DFT results

r²SCAN predicts that oxygen vacancy (V_O) in amorphous indium zinc oxide with In:Zn = 5:1 (174-atom sample no. 7, Fermi level at the conduction band minimum, against ½O2) (remark: a learned potential made the glass; not checked against measurements; corrected for the glass's own relaxation) has a ΔE$_{f}$ of the most stable configuration among the sites, q = +2 of 0.69 eV.

HSE06 predicts that H interstitial in amorphous In-Ga-Zn-O (In:Ga:Zn = 10:1:1) (177-atom sample no. 7, Fermi level at the conduction band minimum, against ½H2) (remark: a learned potential made the glass; not checked against measurements; includes a lasting rearrangement of the glass) has a formation energy of the charge -1 defect at its most stable site as an OH group with two electrons trapped alongside of -0.18 eV.

HISS predicts that H at an interstitial site in amorphous InGaZnO$_{4}$ formed by cooling at 3 K/ps (168-atom sample no. 1, Fermi level at the conduction band minimum, against ½H2) (remark: a learned potential made the glass; not checked against measurements; includes a lasting rearrangement of the glass) has a formation energy of the charge -1 defect at its most stable site as an OH group with two electrons trapped alongside of 0.03 eV.

HSE06 (relaxed in HSE06) predicts that H interstitial in amorphous In-Ga-Zn-O (In:Ga:Zn = 1:3:6) (154-atom sample no. 6, Fermi level at the conduction band minimum, against ½H2) (remark: a learned potential made the glass; not checked against measurements) has a ΔE$_{f}$ of the most stable configuration among the sites, q = +1 of -0.63 eV, a defect formation energy at the lowest-energy site (q = -1, only the hydride counted for q = -1) of 0.52 eV and a formation energy of the charge -1 defect at its most stable site as an OH group with two electrons trapped alongside of -0.13 eV.

HSE06 predicts that interstitial H in amorphous Ga-Zn oxide (Ga:Zn = 5:1) (174-atom sample no. 2, Fermi level at the conduction band minimum, against ½H2) (remark: a learned potential made the glass; not checked against measurements; includes a lasting rearrangement of the glass) has a formation energy of the charge -1 defect at its most stable site as an OH group with two electrons trapped alongside of -0.15 eV.

r²SCAN predicts that H interstitial in amorphous In-Ga-Zn-O (In:Ga:Zn = 4:1:1) (174-atom sample no. 4, Fermi level at the conduction band minimum, against ½H2) (remark: a learned potential made the glass; not checked against measurements) has a ΔE$_{f}$ of the most stable configuration among the sites, q = +1 of -1.66 eV and a defect formation energy at the lowest-energy site (q = -1, only the hydride counted for q = -1) of 0.94 eV.

HISS gives an O vacancy in amorphous In-Ga-Zn oxide (In:Ga:Zn = 3:2:1) (174-atom sample no. 3, Fermi level at the conduction band minimum, against ½O2) (remark: a learned potential made the glass; not checked against measurements) a ΔE$_{f}$ of the most stable configuration among the sites, q = +2 of 3.05 eV and a ΔE$_{f}$ of the most stable configuration among the sites, q = 0 of 2.96 eV.

r²SCAN predicts that amorphous Ga$_{2}$O$_{3}$ with an O vacancy (180-atom sample no. 4, Fermi level at the conduction band minimum, against ½O2) (remark: a learned potential made the glass; not checked against measurements) has a ΔE$_{f}$ of the most stable configuration among the sites, q = 0 of 3.04 eV.

HSE06 predicts that interstitial hydrogen in amorphous gallium zinc oxide (Ga:Zn = 2:1) (168-atom sample no. 7, Fermi level at the conduction band minimum, against ½H2) (remark: a learned potential made the glass; not checked against measurements; includes a lasting rearrangement of the glass) has a formation energy of the charge -1 defect at its most stable site as an OH group with two electrons trapped alongside of -0.01 eV.

HSE06 (relaxed in HSE06) predicts that H interstitial in amorphous In-Ga-Zn-O (In:Ga:Zn = 2:1:1) (171-atom sample no. 7, Fermi level at the conduction band minimum, against ½H2) (remark: a learned potential made the glass; not checked against measurements; includes a lasting rearrangement of the glass) has a formation energy of the charge -1 defect at its most stable site as an OH group with two electrons trapped alongside of -0.21 eV.

DD-PBE0 gives an O vacancy in amorphous In-Zn oxide (In:Zn = 1:3) (153-atom sample no. 7, Fermi level at the conduction band minimum, against ½O2) (remark: a learned potential made the glass; not checked against measurements) a ΔE$_{f}$ of the most stable configuration among the sites, q = +2 of 1.76 eV and a ΔE$_{f}$ of the most stable configuration among the sites, q = 0 of 1.85 eV.

DD-PBE0 gives H interstitial in amorphous In-Ga-Zn-O (In:Ga:Zn = 1:3:2) (168-atom sample no. 5, Fermi level at the conduction band minimum, against ½H2) (remark: a learned potential made the glass; not checked against measurements) a ΔE$_{f}$ of the most stable configuration among the sites, q = +1 of -0.35 eV and a defect formation energy at the lowest-energy site (q = -1, only the hydride counted for q = -1) of 0.14 eV.

HSE06 (relaxed in HSE06) predicts that H interstitial in amorphous In-Ga-Zn-O (In:Ga:Zn = 4:2:3) (mean over samples, Fermi level at the conduction band minimum, against ½H2) (remark: a learned potential made the glass; not checked against measurements) has a ΔE$_{f}$ of the most stable configuration among the sites, q = +1 of -1.29 eV and a defect formation energy at the lowest-energy site (q = -1, only the hydride counted for q = -1) of 0.56 eV.

HSE06 predicts that oxygen vacancy (V_O) in amorphous indium gallium oxide with In:Ga = 2:1 (180-atom sample no. 1, Fermi level at the conduction band minimum, against ½O2) (remark: a learned potential made the glass; not checked against measurements) has a ΔE$_{f}$ of the most stable configuration among the sites, q = +2 of 1.58 eV and a ΔE$_{f}$ of the most stable configuration among the sites, q = 0 of 2.47 eV.

HISS predicts that an O vacancy in amorphous In-Ga-Zn oxide (In:Ga:Zn = 1:4:1) (mean over samples, Fermi level at the conduction band minimum, against ½O2) (remark: a learned potential made the glass; not checked against measurements) has a ΔE$_{f}$ of the most stable configuration among the sites, q = +2 of 3.66 eV and a ΔE$_{f}$ of the most stable configuration among the sites, q = 0 of 2.88 eV.

HISS gives an O vacancy in amorphous In-Ga-Zn oxide (In:Ga:Zn = 2:1:2) (161-atom sample no. 4, Fermi level at the conduction band minimum, against ½O2) (remark: a learned potential made the glass; not checked against measurements) a ΔE$_{f}$ of the most stable configuration among the sites, q = 0 of 2.42 eV.

HSE06 (relaxed in HSE06) gives an O vacancy in amorphous In-Ga oxide (In:Ga = 1:5) (mean over samples, Fermi level at the conduction band minimum, against ½O2) (remark: a learned potential made the glass; not checked against measurements) a ΔE$_{f}$ of the most stable configuration among the sites, q = +2 of 2.90 eV and a ΔE$_{f}$ of the most stable configuration among the sites, q = 0 of 2.70 eV.

HISS predicts that oxygen vacancy in amorphous indium–gallium–zinc oxide (In:Ga:Zn atomic ratio 2:1:3) (162-atom sample no. 1, Fermi level at the conduction band minimum, against ½O2) (remark: a learned potential made the glass; not checked against measurements) has a ΔE$_{f}$ of the most stable configuration among the sites, q = +2 of 1.89 eV and a ΔE$_{f}$ of the most stable configuration among the sites, q = 0 of 2.74 eV.

HISS predicts that H interstitial in amorphous In-Ga-Zn-O (In:Ga:Zn = 1:1:2) (162-atom sample no. 5, Fermi level at the conduction band minimum, against ½H2) (remark: a learned potential made the glass; not checked against measurements; includes a lasting rearrangement of the glass) has a formation energy of the charge -1 defect at its most stable site as an OH group with two electrons trapped alongside of 0.50 eV.

DD-PBE0 gives oxygen vacancy (V_O) in amorphous gallium zinc oxide with Ga:Zn = 1:5 (mean over samples, Fermi level at the conduction band minimum, against ½O2) (remark: a learned potential made the glass; not checked against measurements) a ΔE$_{f}$ of the most stable configuration among the sites, q = +2 of 3.79 eV and a ΔE$_{f}$ of the most stable configuration among the sites, q = 0 of 2.78 eV.

r²SCAN predicts that oxygen vacancy (V_O) in amorphous indium gallium oxide with In:Ga = 3:1 (180-atom sample no. 2, Fermi level at the conduction band minimum, against ½O2) (remark: a learned potential made the glass; not checked against measurements) has a ΔE$_{f}$ of the most stable configuration among the sites, q = +2 of 1.19 eV and a ΔE$_{f}$ of the most stable configuration among the sites, q = 0 of 2.51 eV.

r²SCAN predicts that an O vacancy in amorphous In-Ga-Zn oxide (In:Ga:Zn = 3:1:2) (168-atom sample no. 6, Fermi level at the conduction band minimum, against ½O2) (remark: a learned potential made the glass; not checked against measurements; corrected for the glass's own relaxation) has a ΔE$_{f}$ of the most stable configuration among the sites, q = 0 of 2.59 eV.

HSE06 (relaxed in HSE06) predicts that H interstitial in amorphous In-Ga-Zn-O (In:Ga:Zn = 1:2:1) (171-atom sample no. 2, Fermi level at the conduction band minimum, against ½H2) (remark: a learned potential made the glass; not checked against measurements; includes a lasting rearrangement of the glass) has a formation energy of the charge -1 defect at its most stable site as an OH group with two electrons trapped alongside of -0.14 eV.

r²SCAN predicts that H interstitial in amorphous In-Ga-Zn-O (In:Ga:Zn = 1:1:4) (156-atom sample no. 1, Fermi level at the conduction band minimum, against ½H2) (remark: a learned potential made the glass; not checked against measurements) has a ΔE$_{f}$ of the most stable configuration among the sites, q = +1 of -1.09 eV and a defect formation energy at the lowest-energy site (q = -1, only the hydride counted for q = -1) of 0.96 eV.